Simulation summary

- Cu2GaS3 (space group Cc): r²SCAN+rVV10 net spin moment 0.00 μB/atom